1. orthorhombic Co3Pd (space group No. 59): HSE06 electronic density of states near the Fermi level (within about 0.2 eV) 0.335 states/eV per atom, near-E_F spin polarization -49.24 %, maximum local spin moment 2.182 Bohr magnetons
2. rhombohedral SrLa2SnO6 (space group No. 148), on the lattice of CaLa2SnO6: WC electron effective mass m* 0.54 m₀
3. rocksalt vanadium carbide (space group No. 225): RPA@r2SCAN (remark: doubtful: it includes the strain energy of another functional's geometry) formation energy -0.47 eV per atom [experiment: formation enthalpy = -101.7 kJ/mol (NaCl type, 298 K)]
4. YAuOS (space group Cmme): PBEsol formation energy -2.01 eV per atom
5. WMoS3Se, isolated sheet: HISS (remark: doubtful) electron affinity χ 4.25 eV
6. NbCr2Se5S (space group Cm), +1% uniaxial strain along [010], other dimensions held: rev-vdW-DF2 average nearest-neighbor distance ⟨d_NN⟩ 2.448 angstrom, min. Se–1NN distance 2.467 angstrom, first-shell Se bond distance (max.) 2.610 angstrom
7. cubic krypton (Kr) (space group No. 225), +3% biaxial strain in the (111) plane: r2SCAN+D3(BJ) calculated E_gap 7.98 eV [experiment: unstrained Kr (solid): band gap = 11.6 eV (direct)]
8. antiperovskite FeCo3N, -1.2% uniaxial strain along [110]: PBEsol average volume per atom 10.0 Å³ per atom
9. monoclinic Cu4HfZrSe6 (space group No. 6): MN15 calculated smallest valence-to-conduction band gap at the same k-point 2.690 eV
10. trigonal CsCrTeO6 (space group No. 149), at 5 GPa: HSE06 maximum local spin moment 1.178 Bohr magnetons
11. Fe3Co4Ni5 (space group Pmm2), +1.5% biaxial strain in the (001) plane, other dimensions held: PET-OMat-S (machine-learned potential) energy difference ΔE with respect to the unstrained lattice 5.786 meV/atom, mean in-plane stress σ_∥ (positive = tensile) 5.508 GPa
12. triclinic C18H4Br4N4S4 (space group No. 2), at 2 GPa: HSE06+D3 calculated E_gap 1.94 eV
13. VMnFe4 (space group F-43m): r2SCAN (remark: doubtful) ρ 7.080 g/cm³, average nearest-neighbor distance ⟨d_NN⟩ 2.521 angstrom, cell parameter a 6.760 angstrom, average nearest-neighbor distance at the 16-coordinate Mn site 2.833 angstrom
14. monoclinic B6P5Sb (space group No. 8): PBEsol cell parameter a 17.07 angstrom, unit-cell edge length b 3.279 angstrom, c-axis lattice parameter 5.695 angstrom, ρ 3.773 g/cm³, average nearest-neighbor distance ⟨d_NN⟩ 1.967 angstrom, lattice angle β of the conventional cell 109.4 °
15. N-niobium pentoxide (space group No. 12): PBEsol electron effective mass m* 0.64 m₀ [experiment: Nb2O5 (α): electron mass = 4 m_e (oxygen-deficient, n-type, Seebeck effect)]
16. rhombohedral silver arsenate (Ag3AsO4) (space group No. 161), +1% uniaxial strain along [11-20], other dimensions held: r2SCAN average nearest-neighbor distance ⟨d_NN⟩ 1.920 angstrom, min. As–1NN distance 1.697 angstrom, first-shell As bond distance (max.) 1.718 angstrom